SG4 predicts that the (110) surface of VNi2Al (P4/mmm) (9.3 Å film) has a work function of 4.5 eV.
AM05 predicts that the (100) W$_{6}$Mo surface (Fmmm, orthorhombic) (7.9 Å thick layer) has a work function of 3.7 eV.
DFT-r2SCAN gives a (001)-oriented film of Nb$_{2}$VC$_{2}$ (film thickness ~11 Å, plane indexed on the ordered lattice) a work function of 3.2 eV.
TASK gives the (11-20) surface of RbIrTe2 (R-3m) (4.1 Å film) (remark: doubtful) a work function of 3.2 eV.
DFT-HSE06 gives the (001) TiV surface (P4/nmm, tetragonal) (12.9 Å thick layer) a work function of 3.4 eV.
DFT-PBEsol gives the (110) Sc$_{2}$IrAg surface (Fm$\bar{3}$m, cubic) (6.9 Å thick layer) a work function of 3.9 eV.
DFT-HSE06 predicts that a (001)-oriented film of Sc$_{5}$Bi$_{4}$Se (film thickness ~15 Å, plane indexed on the ordered lattice) (remark: doubtful) has a work function of 3.8 eV.
DFT-HSE06 gives the (100) Ag$_{2}$CuInS$_{4}$ surface (I$\bar{4}$, tetragonal) (8.4 Å thick layer) a work function of 5.6 eV.
DFT (LDA) gives a (001)-oriented film of LaRuSn (film thickness ~10 Å, plane indexed on the ordered lattice, Lu replacing the outermost La atoms) a work function of 3.6 eV.
DFT-r2SCAN gives the (001) WSTe surface (F$\bar{4}$3m, cubic) (10.2 Å thick layer) a work function of 4.8 eV.
rMS-RPBEl gives the (010) HfIn$_{2}$ surface (Cmmm, orthorhombic) (6.7 Å thick layer) a work function of 3.9 eV.
DFT-HSE06 gives the (11-20) surface of Sc4PtNi2Au (R-3m) (6.8 Å film) a work function of 3.5 eV.
BEEF-vdW gives a (11$\bar{2}$0)-oriented film of SrCaRhGa (film thickness ~11 Å, plane indexed on the ordered lattice, Al replacing the outermost Ga atoms) a work function of 3.3 eV.
SOGGA gives a (110)-oriented film of IrCo$_{2}$Al (approximately 7 Å thick, with Ag on the outermost Al sites) a work function of 5.0 eV.
r2SCAN+SOC gives the (311) Sc$_{3}$Ga surface (Pm$\bar{3}$m, cubic) (7.8 Å thick layer) a work function of 3.4 eV.
DFT-r2SCAN predicts that the (100) Ti$_{2}$Au$_{3}$ surface (P4/nmm, tetragonal) (8.4 Å thick layer) (remark: doubtful) has a work function of 4.2 eV.
DFT-HSE06 gives the (100) ScRh$_{2}$Si$_{2}$ surface (I4/mmm, tetragonal) (7.9 Å thick layer) a work function of 4.4 eV.
DFT-PBEsol predicts that a (11-20) film of LaNiSi2 (about 8 Å thick (on the ordered crystal's own axes), with Ce for the outermost La) has a work function of 3.8 eV.
rev-vdW-DF2 predicts that the (10$\bar{1}$0) Sc$_{3}$Pt$_{2}$Ag$_{3}$ surface (P$\bar{6}$2m, hexagonal) (6.3 Å thick layer) has a work function of 3.8 eV.
DFT-PBEsol predicts that the (101) Sc$_{5}$ZrAu$_{4}$ surface (P4/mmm, tetragonal) (9.8 Å thick layer) has a work function of 3.8 eV.
vdW-DF3-opt1 gives a (100) film of HfNbPd (about 8 Å thick (on the ordered crystal's own axes), with Pt for the outermost Pd) a work function of 4.0 eV.
PBEsol+SOC gives a (100)-oriented film of TaSiP (film thickness ~8 Å, plane indexed on the ordered lattice, V replacing the outermost Ta atoms) a work function of 5.0 eV.
DFT-r2SCAN gives the (110) surface of Y5SbBi4 (I4/m) (13.9 Å film) a work function of 4.0 eV.
DFT-PBEsol predicts that a nanosheet of GeSbTe$_{3}$ (remark: doubtful) has a work function of 4.8 eV.
DFT-r2SCAN gives the (100) Ta$_{3}$NbV surface (C2/m, monoclinic) (13.2 Å thick layer) a work function of 3.6 eV.
DFT-HSE06 gives the (100) Hf$_{4}$NiGe surface (I422, tetragonal) (9.7 Å thick layer) a work function of 2.9 eV.
DFT-r2SCAN predicts that the (10$\bar{1}$0) YCu$_{3}$Ga$_{2}$ surface (P6$_{3}$/mmc, hexagonal) (10.6 Å thick layer) has a work function of 4.4 eV.
BLYP gives the (11$\bar{2}$0) Ru$_{2}$BiO$_{6}$ surface (P$\bar{3}$1m, trigonal) (5.2 Å thick layer) a work function of 5.1 eV.
DFT-PBEsol predicts that the (111) CmPd$_{3}$ surface (Pm$\bar{3}$m, cubic) (7.1 Å thick layer) (remark: not the ground state) has a work function of 4.1 eV.
optPBE-vdW predicts that the (110) Ru$_{2}$Pt$_{2}$NiAl$_{5}$ surface (P4/mmm, tetragonal) (6.4 Å thick layer) has a work function of 4.9 eV.
vdW-DF-cx predicts that the (0001) ScIr$_{2}$Ga$_{4}$ surface (R$\bar{3}$m, rhombohedral) (6.9 Å thick layer) has a work function of 4.2 eV.
DFT-HSE06 predicts that the (001) AgZn$_{4}$ surface (C2/m, monoclinic) (11.0 Å thick layer) (remark: doubtful) has a work function of 4.0 eV.